Calculated properties

CsCu2RhCl6 (space group R-3), at 6 GPa
functional: N12-SX
calculated energy band gap: 2.23 eV

hafnium tin bismuth antimonide (Hf4Sn2Bi3Sb3) (space group Fmm2)
functional: r2SCAN+SOC
average DOS within approximately ±0.4 eV of the Fermi level: 0.362 states/eV per atom
Hf2SnSb3–Hf2SnBi3 mixing energy (P-4m2 endmembers as reference): 33.20 meV per atom

tungsten titanium silicide (WTi2Si6) (space group C222), on the lattice of WMo2Si6
functional: DFT-PBEsol
average DOS within approximately ±0.2 eV of the Fermi level: 0.293 states/eV per atom

Y-Pd-Ag compound YPd2Ag4 (space group I4/mmm)
functional: DFT (r2SCAN)
volume per atom: 18.3 Å³ per atom